Calculated properties

Q: What does PBE give for the rock-salt lithium chloride(0 0 1) surface (7.7 Å film) (remark: doubtful: it includes the strain energy of another functional's geometry)?
A: The E_surf is 0.11 J/m^2.

Q: What does PBE give for the (010) surface of Fe3CoPdNi (Amm2) (7.4 Å film)?
A: The E_surf is 2.11 J/m^2.

Task: estimate the PET-OMat-S (machine-learned potential) result for the ordered Si0.5Ge0.5O2(1 0 0) surface (#113) (6.5 Å film).
Answer: E_surf 0.87 J/m^2

Task: estimate the PBE result for the NbW2Mo2(0 1 0) surface (#8) (4.5 Å film).
Answer: E_surf 2.85 J/m^2

Task: estimate the PBE result for the TaSiC2(11-20) surface (#160) (6.4 Å film) (remark: doubtful: it includes the strain energy of another functional's geometry).
Answer: E_surf 1.89 J/m^2

Q: What does PBEsol give for the ordered W0.2Mo0.8C(0 1 0) surface (#38) (14.5 Å film)?
A: The E_surf is 3.77 J/m^2.

Task: estimate the PBEsol result for the (001) surface of η-AuSn4 (Ccce) (13.3 Å film) (remark: doubtful: it includes the strain energy of another functional's geometry).
Answer: E_surf 0.70 J/m^2

Task: estimate the LDA result for the Nb2CN(10-10) surface (#164) (10.4 Å film) (remark: doubtful: it includes the strain energy of another functional's geometry).
Answer: E_surf 2.76 J/m^2

Task: estimate the PBE result for the In3AlGaN2Sb3(0 1 0) surface (#8) (6.0 Å film).
Answer: E_surf 0.32 J/m^2

Q: What does PBE+D3(BJ) give for the (1 1 1) facet of metallic silver (Ag) (4.7 Å film)?
A: The E_surf is 1.30 J/m^2.
Measurements on Ag (Fm-3m) find a mean surface energy of 1.14 J/m² (crystal-vapour).

Q: What does LDA give for the (100) surface of Ti2SiGe3 (C2) (8.6 Å film) (remark: doubtful: it includes the strain energy of another functional's geometry)?
A: The E_surf is 1.75 J/m^2.

Q: What does PBEsol give for the NiPt(11-20) surface (#187) (9.4 Å film)?
A: The E_surf is 2.25 J/m^2.